Simulation summary

Compound & Case & Method & Largest shift in a host atom's position [Å] & Strain energy in the host matrix [eV] \\
\hline
subsurface F_i beneath Al/Ni-terminated NiAl(110) & F: 1.4 at./nm², strongest-binding site ≤ 2.15 Å deep & rev-vdW-DF2 & 0.59 & 1.51 \\